## zinc(II) oxide, Zn vacancy, charge +1, spin 3/2, about C3v symmetry, nucleus: Zn with 4 O at 1.96 to 1.98 Å, 4.84 Å from the atom with the most spin, mean of 6 alike
HSE06 results
remark: the isotropic part lacks core polarization
⁶⁷Zn isotropic hyperfine interaction A$_{iso}$: -0.53 MHz
b(⁶⁷Zn) (hyperfine convention A∥ = a + 2b): 0.09 MHz

## monoclinic IGZO [P2/m, no. 10], substitutional Se impurity at the O site, Ga and Zn ordered in rows, charge +1, spin 1/2, on the O site with 2 Ga and 2 Zn at a mean 2.03 Å, about Cs symmetry, nucleus: Zn with 4 O at 1.90 to 2.03 Å and 1 Se at 2.51 Å, 2.51 Å from the atom with the most spin
HSE06 results
remark: this charge is never the stable one; the isotropic part lacks core polarization
⁶⁷Zn isotropic hyperfine interaction A$_{iso}$: -23.9 MHz
b(⁶⁷Zn) (hyperfine convention A∥ = a + 2b): 5.32 MHz